First-principles data

the aqueous equilibrium [SbCl4(H2O)]⁻ + Cl⁻ ⇌ [SbCl5]²⁻ + H2O / ωB97M-V/C-PCM//B3LYP-D4 with no outer waters (remark: the same calculation in ωB97M-V/SMD missed its lab check) / log stability constant (log₁₀ K) at 25 °C: 2.1
aqueous-phase complex formation equilibrium [In(H2O)6]³⁺ + C3H3N2⁻ ⇄ [In(C3H4N2)(OH)(H2O)4]²⁺ + H2O, ligand, in any protonation state: pyrazole / ωB97M-V/SMD//B3LYP-D4 with 12 explicit outer waters (remark: this method missed its lab check; the method's mean absolute error on like measurements is 1.8 log units; a structure keeps a stray imaginary mode) / log stability constant (log₁₀ K) at 25 °C: 14.4 / ΔG° of reaction at 25 °C: -82.4 kJ/mol
aqueous-phase complex formation equilibrium [Ga(H2O)6]³⁺ + H2PO4⁻ ⇄ [Ga(H2PO4)(H2O)5]²⁺ + H2O, ligand, in any protonation state: phosphate / r2SCAN-D4/SMD//B3LYP-D4 with 12 explicit outer waters (remark: the same calculation in ωB97M-V/SMD missed its lab check; the method's mean absolute error on like measurements is 1.9 log units) / log stability constant (log₁₀ K) at 25 °C: 2.5
formation of [Zn(CH5N)(H2O)5]²⁺ from [Zn(H2O)6]²⁺ and CH5N in aqueous solution with release of H2O, ligand, in any protonation state: methylamine / LC-ωPBE-D3(BJ)/SMD//B3LYP-D4 with no outer waters (remark: the same calculation in ωB97M-V/SMD missed its lab check; the method's mean absolute error on like measurements is 8.8 log units) / log stability constant (log₁₀ K) at 25 °C: 4.4
aqueous-phase complex formation equilibrium [In(H2O)6]³⁺ + C2H2N3⁻ ⇄ [In(C2H3N3)(OH)(H2O)4]²⁺ + H2O, ligand, in any protonation state: 1,2,4-triazole / LC-ωPBE-D3(BJ)/SMD//B3LYP-D4 with no outer waters (remark: the same calculation in ωB97M-V/SMD missed its lab check; the method's mean absolute error on like measurements is 8.8 log units) / log stability constant (log₁₀ K) at 25 °C: 18.3
formation of [Co(C6H5N3)(H2O)5]²⁺ from [Co(H2O)6]²⁺ and C6H5N3 in aqueous solution with release of H2O, ligand, in any protonation state: benzotriazole / r2SCAN-D4/SMD//B3LYP-D4 with 12 explicit outer waters (remark: the same calculation in ωB97M-V/SMD missed its lab check; the method's mean absolute error on like measurements is 1.9 log units) / log stability constant (log₁₀ K) at 25 °C: 1.1
the aqueous equilibrium [Cu(H2O)4]⁺ + C3H4N2 ⇌ [Cu(C3H4N2)(H2O)2]⁺ + 2 H2O, ligand, in any protonation state: imidazole / r2SCAN-D4/SMD//B3LYP-D4 with 12 explicit outer waters (remark: the same calculation in ωB97M-V/SMD missed its lab check; the method's mean absolute error on like measurements is 1.9 log units; a structure keeps a stray imaginary mode) / log stability constant (log₁₀ K) at 25 °C: 6.6
formation of [Sc(HO2)(H2O)5]²⁺ and 2 H2O from [Sc(H2O)7]³⁺ and HO2⁻ in aqueous solution, ligand, in any protonation state: peroxide / LC-ωPBE-D3(BJ)/SMD//B3LYP-D4 with no outer waters (remark: the same calculation in ωB97M-V/SMD missed its lab check; the method's mean absolute error on like measurements is 8.8 log units) / log stability constant (log₁₀ K) at 25 °C: 24.0
aqueous-phase ligand exchange equilibrium [In(H2O)6]³⁺ + C2H4N4 ⇄ [In(C2H4N4)(H2O)5]³⁺ + H2O, ligand, in any protonation state: 3-amino-1,2,4-triazole / ωB97M-V/SMD//B3LYP-D4 with 12 explicit outer waters plus a DLPNO-CCSD(T) correction found without them (remark: the same calculation in ωB97M-V/SMD missed its lab check; the method's mean absolute error on like measurements is 2.3 log units) / log stability constant (log₁₀ K) at 25 °C: 3.5
stepwise complex formation equilibrium [WF6(H2O)] + F⁻ ⇌ [WF7]⁻ + H2O in aqueous medium / r2SCAN-D4/SMD//B3LYP-D4 with 12 explicit outer waters (remark: the same calculation in ωB97M-V/SMD missed its lab check; the method's mean absolute error on like measurements is 1.9 log units; a species often fell apart among outer waters) / log stability constant (log₁₀ K) at 25 °C: 3.1
binding of Br⁻ to [AuBr(H2O)3]²⁺ in aqueous solution to form [AuBr2(H2O)2]⁺ and H2O / PBE0-D3(BJ)/SMD//B3LYP-D4 with 12 explicit outer waters (remark: the same calculation in ωB97M-V/SMD missed its lab check; the method's mean absolute error on like measurements is 2.2 log units) / log stability constant (log₁₀ K) at 25 °C: 7.6
the aqueous equilibrium [Ga(H2O)6]³⁺ + C2F3O2⁻ ⇌ [Ga(C2F3O2)(H2O)5]²⁺ + H2O, ligand, in any protonation state: trifluoroacetate / ωB97M-V/SMD//B3LYP-D4 with 12 explicit outer waters (remark: this method missed its lab check; the method's mean absolute error on like measurements is 1.8 log units) / log stability constant (log₁₀ K) at 25 °C: 2.6 / ΔG° of reaction at 25 °C: -14.6 kJ/mol